Q: What does r²SCAN+U give for the (010) face of monoclinic WMnCa2O6 in P2_1/c, monoclinic (outermost layer O, subsurface O)?
A: The vertical relaxation of surface oxygen (negative towards the centre of the slab) is -0.13 Å.

Q: What does r²SCAN+rVV10 give for the (0001) face of trigonal In2Bi4S9 in P-3c1, trigonal (outermost layer Bi, subsurface 3 S and In)?
A: The vertical relaxation of surface bismuth (negative towards the centre of the slab) is -0.31 Å.